Simulation summary

TiSi2 (titanium disilicide) in Cmcm, C49 structure, axes a < c < b, in tension along [001], other stresses relaxed / r2SCAN / lateral strain normal to both the tensile axis and [100] at 1% elongation: -0.2 % / lateral strain normal to both the tensile axis and [100] at 2.5% elongation: -0.5 % / lateral strain normal to both the tensile axis and [100] at 5% elongation: -1.0 % / lateral strain normal to both the tensile axis and [100] at 7.5% elongation: -1.2 % / lateral strain normal to both the tensile axis and [100] at 10% elongation: -1.6 % / lateral strain normal to both the tensile axis and [100] at 12.5% elongation: -1.9 %
BN (boron nitride) in P63mc, wurtzite structure, in tension along [10-10], other stresses relaxed / r2SCAN / lateral strain normal to both the tensile axis and [-12-10] at 11.2% elongation: -0.5 % / lateral strain normal to both the tensile axis and [-12-10] at 11.9% elongation: -0.5 % / lateral strain normal to both the tensile axis and [-12-10] at 12.5% elongation: -0.4 %